Simulation summary

| crystal | space group | system | theory | result |
|---|---|---|---|---|
| C15 Be₂Ta | - | Cu_Ta, on 1 of 8 sublattice sites | DFT (r2SCAN) | lattice constant a 6.448 Å; mean distance from the doped site to its 16 nearest neighbours 2.714 Å; change in volume per atom -2.808 % |
| Si₃CGe₂(11-20) slab | P3m1, No. 156 | slab thickness = 5.4 Å | DFT-PBEsol | work function 4.86 eV |
| strontium palladium germanide (SrPd₂Ge₂) | I4/mmm, No. 139 | (100) facet, slab thickness = 6.6 Å | DFT-PBEsol | surface energy 1.03 J/m2 |
| Cd2HgSe3 | P3m1 | - | PET-OMat-S (machine-learned potential) | shear modulus (Hill average) 14.94 GPa; Young's modulus (Hill average) 40.19 GPa; elastic constant C11 68.14 GPa; elastic constant C12 33.31 GPa; elastic constant C13 28.75 GPa; elastic constant C33 71.72 GPa |